Computed values

a shorted capacitor of polar (Pca21) ZrO2 (001) between Ti-ended TiN(111) electrodes (8 cation planes thick, rock-salt TiN strained to fit the film, abrupt single-domain model, polarization counted from cubic fluorite, with 1/2 O removed and 1/2 F added for each outermost cation at its top interface, polarized toward the top interface) was studied in r2SCAN+rVV10 (remark: not checked against measurements; includes any change in the interface's reconstruction), where its energy change from the stoichiometric interface (relative to O2 and F2 at 0 K, uncorrected) equals 0.48 eV per O replaced.